Simulation summary

With GGA-PBEsol, we obtain for tetragonal O2 Si1 (I4_1/amd) (+4.5% biaxial strain in the (100) plane) a strain energy per atom of 46.54 meV atom⁻¹ and an average in-plane stress (tensile positive) of 17.74 GPa.

Calculations on Hg2Nb2O7 (Fd-3m) (-0.5% biaxial strain in the (001) plane) with GGA-PBEsol yield a strain energy per atom of 0.484 meV atom⁻¹ and an average in-plane stress (tensile positive) of -1.279 GPa.

Calculations on monoclinic ordered Sn0.375Si0.125Ge0.5 (Cm) (+0.5% biaxial strain in the (001) plane) with MACE-MPA-0 (machine-learned potential) yield a strain energy per atom of 0.347 meV atom⁻¹ and an average in-plane stress (tensile positive) of 0.403 GPa.

Calculations on tetragonal La-In-Sn compound LaIn2Sn (P4/mmm) (+1.5% biaxial strain in the (110) plane) with GGA-PBE yield a strain energy per atom of 3.553 meV atom⁻¹ and an average in-plane stress (tensile positive) of 1.372 GPa.

Calculations on tetragonal ordered Sr0.5Ca0.5Mo0.5W0.5O4 (I-4) (+3% biaxial strain in the (001) plane, other dimensions held) with PET-MAD-S 1.6 (machine-learned potential) yield a strain energy per atom of 13.94 meV atom⁻¹ and an average in-plane stress (tensile positive) of 4.912 GPa.

Calculations on rhombohedral ordered In0.5Al0.5P0.5Sb0.5 (R3m) (-1% biaxial strain in the (0001) plane) with SevenNet-l3i5 (machine-learned potential) yield a strain energy per atom of 1.748 meV atom⁻¹ and an average in-plane stress (tensile positive) of -0.989 GPa.

With GGA-PBE, we obtain for trigonal ordered In0.25Ga0.75Sb (P3m1) (+1.5% biaxial strain in the (0001) plane) a strain energy per atom of 4.173 meV atom⁻¹ and an average in-plane stress (tensile positive) of 1.352 GPa.

Calculations on trigonal titanium oxide (TiO2) (P3_121) (+1% uniaxial strain along [11-20], other dimensions held) with r²SCAN yield a strain energy per atom of 0.624 meV atom⁻¹ and a σ_uniaxial (tensile > 0) of 1.018 GPa.

With GGA-PBEsol, we obtain for monoclinic Ru2 S2 Se1 Sn1 (Pc) (+2% uniaxial strain along [010]) a strain energy per atom of 5.195 meV atom⁻¹ and a σ_uniaxial (tensile > 0) of 4.848 GPa.

With PBE+D3(BJ), we obtain for monoclinic Nb1 S7 Se1 W3 (Pm) (+0.75% uniaxial strain along [010]) a strain energy per atom of 0.627 meV atom⁻¹ and a σ_uniaxial (tensile > 0) of 1.552 GPa.

Calculations on tetragonal ordered PbS0.2Te0.8 (I4/mmm) (+3% uniaxial strain along [100], other dimensions held) with PET-OMAD-S (machine-learned potential) yield a strain energy per atom of 5.866 meV atom⁻¹ and a σ_uniaxial (tensile > 0) of 1.913 GPa.

Calculations on zhangpeishanite (BaFCl) (+1.6% biaxial strain in the (001) plane) with PET-OMat-S (machine-learned potential) yield a strain energy per atom of 2.034 meV atom⁻¹ and an average in-plane stress (tensile positive) of 0.804 GPa.

Calculations on a sheet of SnSb2Te4 (-1% biaxial strain in its plane) with GGA-PBEsol yield a strain energy per atom of 1.847 meV atom⁻¹ and an average in-plane stress σ2D (+ tensile, − compressive) of -1.092 N/m.

Calculations on rhombohedral ordered GaTe0.5Se0.5 (R-3m) (-2% biaxial strain in the (11-20) plane) with PET-OMat-S (machine-learned potential) yield a strain energy per atom of 3.989 meV atom⁻¹ and an average in-plane stress (tensile positive) of -1.382 GPa.

With GGA-PBE, we obtain for tetragonal titanium niobium nitride (TiNbN2) (P4/mmm) (-1% uniaxial strain along [100]) (remark: doubtful) a strain energy per atom of 0.903 meV atom⁻¹.

Calculations on monoclinic ordered In0.5Al1.5O3 (Cm) (-1% biaxial strain in the (001) plane) with SevenNet-0 (machine-learned potential) yield a strain energy per atom of 2.029 meV atom⁻¹ and an average in-plane stress (tensile positive) of -2.994 GPa.

Calculations on orthorhombic Na4 O9 P2 Ti1 (Cmme) (+4.5% shear strain between [010] and [100]) with PET-OMAD-S (machine-learned potential) yield a strain energy per atom of 1.369 meV atom⁻¹ and a shear stress τ of 0.905 GPa.

Calculations on monoclinic ruthenium cobalt nickel silicide (RuCo2NiSi8) (C2/m) (-0.5% biaxial strain in the (010) plane) with GFN1-xTB (tight binding) yield a strain energy per atom of 0.310 meV atom⁻¹ and an average in-plane stress (tensile positive) of -0.796 GPa.

With GGA-PBE, we obtain for cubic Be1 P1 S4 Y3 (P-43m) (-4.5% biaxial strain in the (001) plane) a strain energy per atom of 31.02 meV atom⁻¹ and an average in-plane stress (tensile positive) of -4.996 GPa.

With CHGNet 0.3.0 (machine-learned potential), we obtain for 4H-Si (P63/mmc) (+3% biaxial strain in the (11-20) plane) a strain energy per atom of 9.940 meV atom⁻¹ and an average in-plane stress (tensile positive) of 2.063 GPa.

With PET-OMat-S (machine-learned potential), we obtain for rhombohedral ordered ZnGa0.5In1.5O4 (R-3m) (-1.2% biaxial strain in the (0001) plane) a strain energy per atom of 3.096 meV atom⁻¹ and an average in-plane stress (tensile positive) of -3.349 GPa.

With PET-OMAD-S+D3(BJ) (machine-learned potential), we obtain for Ga2SeS (P-6m2) (+1% uniaxial strain along [1-100]) a strain energy per atom of 0.630 meV atom⁻¹ and a σ_uniaxial (tensile > 0) of 0.925 GPa.

With PBEsol+D3(BJ), we obtain for cubic potassium fluoride (KF) (Fm-3m) (+2.4% biaxial strain in the (001) plane) a strain energy per atom of 5.860 meV atom⁻¹ and an average in-plane stress (tensile positive) of 2.089 GPa.

Calculations on Sn2Te3S (Cm) (+3% biaxial strain in the (010) plane) with r²SCAN+D3(BJ) (remark: doubtful) yield a strain energy per atom of 7.677 meV atom⁻¹.